Relaxed structures from a DFT study of a free-standing (001) film of 6 cation layers cut from polar orthorhombic (Pca21) HfO2; polar axis c, with 1 H2O taken up on each face and 1 × (H⁺ taken off on the positive face and H⁺ added on the negative face) per 26 Å² cell

They can include metastable forms, forms that only their symmetry keeps from distorting, and reference structures, such as a clean host or a free molecule. Many lattices were held, and may come from another functional. Learned potentials proposed many of the starting structures, and made any amorphous part.

A film (4 H, 12 Hf and 26 O atoms), relaxed in r2SCAN+rVV10:
42
Lattice="5.0147 0 0 0 5.2247 0 0 0 30.3" pbc="T T F"
O 2.072 1.4 7.015
H 0.917 2.576 7.095
O 0.272 3.281 7.411
O 4.397 0.487 8.046
Hf 3.542 2.243 8.141
Hf 1.221 5.142 8.178
O 2.623 3.834 9.117
O 2.18 1.24 9.476
O 4.51 2.042 10.129
O 0.438 4.576 10.131
Hf 3.675 0.173 10.592
Hf 1.309 2.779 10.671
O 2.741 3.959 11.804
O 2.291 1.345 11.911
O 4.622 0.632 12.497
O 0.428 3.246 12.559
Hf 3.681 2.412 13.12
Hf 1.358 5.044 13.123
O 2.306 1.228 14.4
O 2.742 3.846 14.364
O 4.644 1.931 14.985
O 0.407 4.554 15.013
Hf 3.682 0.166 15.636
Hf 1.361 2.775 15.625
O 2.313 1.375 16.914
O 2.733 3.977 16.906
O 4.646 0.683 17.482
O 0.392 3.261 17.487
Hf 1.326 5.046 18.138
Hf 3.693 2.429 18.161
O 2.251 1.23 19.437
O 2.719 3.842 19.423
O 0.257 4.487 19.896
O 4.625 1.894 20.063
Hf 1.357 2.804 20.549
Hf 3.626 0.159 20.746
O 2.437 1.655 21.928
O 2.138 4.24 21.897
H 1.414 4.795 22.269
O 4.739 0.007 22.444
H 2.802 2.19 22.638
H 4.278 0.025 23.285
